DFT results

Crystal; Symmetry; System; Functional; Remark; Result
Zr2Mo3WO16; P1; +1% biaxial strain in the (001) plane; DFT-r2SCAN; -; "strain-induced change in total energy 1.336 meV per atom; ⟨σ∥⟩ (tension positive) 1.912 GPa"
hexagonal Ge₂Mo; P6₂22, #180; -0.75% (0001) biaxial strain; DFT-PBEsol; -; "strain-induced change in total energy 1.732 meV per atom; ⟨σ∥⟩ (tension positive) -2.539 GPa"
ZrTiO4; P21; +1.12% shear strain between [010] and [001]; rigid-ion Morse (force field); doubtful; "strain-induced change in total energy 0.523 meV per atom; shear stress 1.399 GPa"
monoclinic GeO₂; C2/m, #12; +1% strain along [001], no Poisson relaxation; SevenNet-0 (machine-learned potential); -; "strain-induced change in total energy 0.244 meV per atom; axial stress under uniaxial loading (tensile positive) 0.358 GPa"
MgSiO3; Pbca; +3% shear strain between [010] and [001]; DFT-PBEsol; -; "strain-induced change in total energy 2.245 meV per atom; shear stress 2.291 GPa"
trigonal CdMgSe₆Zn₄; P3m1, #156; uniaxial strain ε = -1.5% along [11̄00]; PET-OMat-S+D3(BJ) (machine-learned potential); -; "strain-induced change in total energy 1.034 meV per atom; axial stress under uniaxial loading (tensile positive) -0.906 GPa"
tetragonal Cd₂Se₅Zn₃; I4̄m2, #119; +2.4% (001) biaxial strain; Stillinger-Weber (force field); -; "strain-induced change in total energy 8.998 meV per atom; ⟨σ∥⟩ (tension positive) 2.376 GPa"
tetragonal AlCuTi₄; P4/mmm, #123; -0.75% (110) biaxial strain; MACE-MPA-0 (machine-learned potential); -; "strain-induced change in total energy 0.709 meV per atom; ⟨σ∥⟩ (tension positive) -0.970 GPa"
orthorhombic CoFe₃Ni₇Pt; Pmmm, #47; +0.5% (001) biaxial strain; MACE-MPA-0 (machine-learned potential); -; "strain-induced change in total energy 0.492 meV per atom; ⟨σ∥⟩ (tension positive) 1.331 GPa"
trigonal Pb₃S₄Se₂Sn₃; P3m1, #156; uniaxial strain ε = -3% along [112̄0]; r²SCAN+SOC; doubtful: the cells may differ in a second way, such as a distortion that only some of them made, so their differences needn't come from the stated change; strain-induced change in total energy 3.029 meV per atom
trigonal GeO₆PbSe; P312, #149; uniaxial strain ε = -0.75% along [0001]; MACE-MPA-0 (machine-learned potential); -; "strain-induced change in total energy 0.251 meV per atom; axial stress under uniaxial loading (tensile positive) -0.802 GPa"
rhombohedral Cd₃HgSe₂Te₂; R3m, #160; under biaxial strain of -3% in the (101̄0) plane, other dimensions fixed; Stillinger-Weber (force field); -; "strain-induced change in total energy 19.82 meV per atom; ⟨σ∥⟩ (tension positive) -3.613 GPa"
hexagonal SiSn; P6₃mc, #186; +3% (0001) biaxial strain; PET-OMAD-S (machine-learned potential); -; "strain-induced change in total energy 17.41 meV per atom; ⟨σ∥⟩ (tension positive) 3.286 GPa"
rhombohedral Bi₂CaSn₂; R3̄m, #166; -3% (101̄0) biaxial strain; PET-OMAD-S (machine-learned potential); -; "strain-induced change in total energy 10.22 meV per atom; ⟨σ∥⟩ (tension positive) -1.756 GPa"
L12 Al₃Ti; Pm3̄m, #221; under biaxial strain of +1.5% in the (001) plane, other dimensions fixed; MACE-MPA-0 (machine-learned potential); -; "strain-induced change in total energy 5.311 meV per atom; ⟨σ∥⟩ (tension positive) 3.486 GPa"
monoclinic Se₃Zr; P2₁/m, #11; +1.6% strain along [001], no Poisson relaxation; r²SCAN+D3(BJ); -; "strain-induced change in total energy 0.770 meV per atom; axial stress under uniaxial loading (tensile positive) 0.687 GPa"
HfGe2; Cmcm; -1.5% uniaxial strain along [100]; PET-OMAD-S (machine-learned potential); -; "strain-induced change in total energy 1.553 meV per atom; axial stress under uniaxial loading (tensile positive) -1.921 GPa"
rhombohedral BiLaSbY; R3m, #160; uniaxial strain ε = +2% along [112̄0]; PET-MAD-S 1.6 (machine-learned potential); -; "strain-induced change in total energy 2.037 meV per atom; axial stress under uniaxial loading (tensile positive) 1.025 GPa"
Al2NP; R3m; +0.8% biaxial strain in the (10-10) plane; rev-vdW-DF2; -; "strain-induced change in total energy 1.351 meV per atom; ⟨σ∥⟩ (tension positive) 1.891 GPa"
triclinic Cd₄Hf₃O₁₂Sn; P1̄, #2; uniaxial strain ε = +3% along [001]; PET-OMat-S (machine-learned potential); -; "strain-induced change in total energy 7.785 meV per atom; axial stress under uniaxial loading (tensile positive) 6.389 GPa"
orthorhombic Co₂Mg₃Y₂; Cmmm, #65; under +2.4% shear between [100] and [010]; PET-OMat-S (machine-learned potential); -; "strain-induced change in total energy 1.257 meV per atom; shear stress 0.774 GPa"
monoclinic Cr₂Fe₅Pd₃; P2/m, #10; under +1.12% shear between [001] and [010]; CHGNet 0.3.0 (machine-learned potential); -; "strain-induced change in total energy 0.086 meV per atom; shear stress 0.212 GPa"
monoclinic K₂O₉Ti₄; C2/m, #12; uniaxial strain ε = -1.2% along [010]; DFT-r2SCAN; -; "strain-induced change in total energy 1.089 meV per atom; axial stress under uniaxial loading (tensile positive) -2.192 GPa"
orthorhombic In₃Rh₄Sc; Pmmm, #47; +3% strain along [010], no Poisson relaxation; CHGNet 0.3.0 (machine-learned potential); -; "strain-induced change in total energy 6.793 meV per atom; axial stress under uniaxial loading (tensile positive) 4.098 GPa"